Nb2CSb [R-3m], neutral missing Sb atom, 28 atoms/cell by LDA → electronic DOS in a window of about ±0.4 eV centered on the Fermi energy 0.692 states/eV per atom
FePt4Pd4 [I4/mmm] by HSE06 (remark: doubtful: it includes the strain energy of another functional's geometry) → formation energy -0.3 eV per atom